| Compound | System | Theory | Remark | Median over 5 cells of the minimum solution energy (relative to the free gas, negative if bound) [eV] |
|---|---|---|---|---|
| TiSi₂O₆ in non-crystalline form | one CO2 molecule | r²SCAN on r²SCAN+rVV10 geometries | not checked against measurements; a learned potential made the glass; for the intact gas, which may also react with the glass; in some cells counted from a lower form of the glass | -0.20 |
| porous organosilicate glass (SiCOH) with a CH3:Si ratio of 2:3 (Si₂₇C₁₈O₄₅H₅₄ model) | one NO molecule | rev-vdW-DF2 on r²SCAN+rVV10 geometries | not checked against measurements; the glass is a bond-switching model; the search can miss sites where the gas takes an electron or reacts | -0.24 |
| Sc₂O₃ in non-crystalline form | one Ar atom | rev-vdW-DF2 on r²SCAN+rVV10 geometries | not checked against measurements; a learned potential made the glass | 2.13 |
| La₂Si₂O₇ in non-crystalline form | one Ne atom | PBE0-D3(BJ) on r²SCAN+rVV10 geometries | not checked against measurements; a learned potential made the glass; in some cells counted from a lower form of the glass, or a structure isn't fully relaxed | 0.16 |